Simulation summary

- Si-rich a-SiN:H with 13 at.% H (Si52N56H16 model), reaction Si-H + H2 → Si-H + H2 of one molecule with one Si-H bond, mean of representative bonds, n = 3: r2SCAN on r2SCAN+rVV10 geometries (remark: barely checked against measurements; the glass is a bond-switching model; probably about 0.2 eV too low, to judge by coupled cluster on molecules) transition-state energy (relative to the free gas and the empty glass) 2.65 eV, activation barrier (from the molecule's lowest state beside the bond) 2.41 eV